* CoIrWMo (P4/mmm), (2+2) SL: r²SCAN V/N 14 Å³ per atom
* Sr2MnZnO2S2 (P3m1): rSCAN largest on-site spin moment 4.267 μB
* CrVB2 (C2/m), (4+4) SL: PET-OMat-S (machine-learned potential) heat of formation -0.7 eV per atom
* SnNbAs (P4/nmm): LDA electronic density of states near the Fermi level (within about 0.4 eV) 0.364 states/eV per atom
* Co2Zn2SnGe (Amm2), 1 + 1 superlattice: PBEsol+DMFT largest lasting magnetic moment of any d shell in the paramagnetic regime 0.149 μB, largest equal-time local magnetic moment of any d shell 1.339 μB, quasiparticle mass enhancement factor m*/mb 1.294
* BaSrHgSn (P4/mmm), 1 + 1 superlattice: AM05 (remark: doubtful: it includes the strain energy of another functional's geometry) heat of formation -0.6 eV per atom
* A15 Nb3Te: GGA-PBEsol V/N 18 Å³ per atom
* Pb2AgMgLa4 (P4/mmm), (1+1) SL: revTPSS electronic density of states near the Fermi level (within about 0.4 eV) 0.864 states/eV per atom
* titanium(III) nitride (P-62m): r²SCAN ρ 4.886 g/cc, mean NN distance 2.035 Å, a 5.100 Å, lattice constant c 2.801 Å, average distance between N and its 5 nearest neighbours 2.084 Å [experiment: TiN (face-centred cubic, Fm-3m): density = 5.4 g/cm³ (298 K)]
* antiperovskite Sr3SnO (Pm-3m): r²SCAN (remark: doubtful: the gap is so narrow that the bands may be crossed or inverted) calculated Eg 0.1 eV
* MnCo2Sn (Fm-3m): r²SCAN electronic density of states near the Fermi level (within about 0.4 eV) 0.550 states/eV per atom, electron spin polarization in an energy window around EF -1.01 %, largest on-site spin moment 3.465 μB [experiment: ordered moment = 4 μB (L2_1, for Mn)]
* 1T-hafnium(IV) telluride: r²SCAN+D3(BJ) elastic tensor component C33 33.17 GPa, elastic tensor component C44 13.01 GPa, ν (Hill average) 0.192
* PtNiNb2 (Pmm2), (3+3) SL: r²SCAN heat of formation -0.4 eV per atom
* RuFeV2 (Pmmm), (3+3) SL: r²SCAN (remark: doubtful: it includes the strain energy of another functional's geometry) heat of formation -0.2 eV per atom
* SrCaO2 (P-3m1), 3 + 3 superlattice: rigid-ion Morse (force field) G_Hill 51.85 GPa, Hill-averaged Young's modulus 131.7 GPa, ν (Hill average) 0.270, isotropic aggregate VP 6.141 km/s, speed of sound (shear waves, polycrystal) 3.448 km/s, Debye characteristic temperature from elastic data 461.1 K
* LiNi3 (Pm-3m): SCAN+rVV10 electronic density of states near the Fermi level (within about 0.4 eV) 0.813 states/eV per atom, electron spin polarization in an energy window around EF -55.32 %, largest on-site spin moment 0.584 μB
* SnAlTi6 (P-6m2), (1+1) SL: r²SCAN+SOC calculated Eg 0.0 eV
* Ti2SnC MAX phase (P63/mmc): LDA electronic density of states near the Fermi level (within about 0.4 eV) 0.509 states/eV per atom
* Al2SbAs (Cmmm), (1+1) SL: r²SCAN+D4 harmonic average of the effective mass of holes over crystal directions 0.362 m_0, optical transition energy (median) 4.376 eV
* ScInNb2O8 (P21), 2 + 2 superlattice: BLYP (remark: doubtful: it includes the strain energy of another functional's geometry) heat of formation -2.7 eV per atom
* Sn2Pd5Ag5 (Pmmm), (1+1) SL: r²SCAN V/N 17 Å³ per atom
* Al2Cr5Mo (P-4m2): r²SCAN ρ 6.846 g/cc, mean NN distance 2.352 Å, a 4.621 Å, lattice constant c 4.655 Å, average distance between Al and its 12 nearest neighbours 2.591 Å
* Pt2Ag3Ti3 (R-3m), (1+1) SL: HSE (remark: doubtful: it includes the strain energy of another functional's geometry) heat of formation -0.2 eV per atom
* SnGeSi2C2 (I-4m2), (1+1) SL: GGA-PBEsol heat of formation 0.4 eV per atom
* niobium(III) nitride (P-62m): r²SCAN electronic density of states near the Fermi level (within about 0.4 eV) 0.155 states/eV per atom
* Pt2CrV (P4/mmm), (2+2) SL: GGA-PBEsol magnetization M 0.2 μB per atom
* KNaCd2Sb2 (P-3m1): GGA-PBEsol electronic density of states near the Fermi level (within about 0.4 eV) 0.115 states/eV per atom
* MnCu (Pmma), 2 + 2 superlattice: GGA-PBEsol electronic density of states near the Fermi level (within about 0.4 eV) 0.958 states/eV per atom
* V2TaZrGe2 (P4mm): GGA-PBEsol calculated Eg 0.0 eV
* CuNiNa2As2 (P-6m2): r²SCAN electronic density of states near the Fermi level (within about 0.4 eV) 0.583 states/eV per atom, G_Hill 23.29 GPa, Hill-averaged Young's modulus 60.43 GPa, elastic tensor component C11 138.5 GPa, elastic tensor component C12 83.01 GPa, elastic tensor component C13 16.93 GPa
* GeSb2Se4, two-dimensional structure, 2L, parallel, top-layer Se over bottom-layer Ge: r²SCAN+rVV10 (remark: doubtful: the k-mesh, or the interpolation on it, may be too coarse) E_vac − EF 5.7 eV
* LaCeCu2Si2 (P-3m1), 1 + 1 superlattice: LDA calculated Eg 0.0 eV